formula  space group  method  result
Hf10Ga6N  P-31m, No. 162  r2SCAN  shortest Hf–N bond length 2.30 Å; shortest Hf–Ga bond length 2.75 Å
C16H6S6  C2/c  r2SCAN+rVV10 shifted to the HSE06 gap  nb(589 nm) 1.84; refractive index at 589 nm for light polarized nearly perpendicular to the ab plane 2.33; 589 nm refractive index along an indicatrix axis inclined at 4° to a 3.92
CsNaOsCl6  C2, No. 5  HSE06  theoretical lowest direct bandgap 1.68 eV
Ba2AuInTe5  Cmc2_1, No. 36  r2SCAN+rVV10  main component Vzz of the EFG tensor at In 0.64 ×10²¹ V/m²; EFG asymmetry parameter η at the In site 0.95; magnitude of the In quadrupole coupling constant 12.0 MHz; highest In NQR frequency 1.85 MHz